- Pd2K4TeSe3 in Cm: DFT (PBEsol) bulk modulus B_0 28 GPa
- In4S3Se3(100) surface in C2, 9.8 Å film: TM (remark: doubtful: it includes the strain energy of another functional's geometry) specific surface energy 0.42 J m⁻²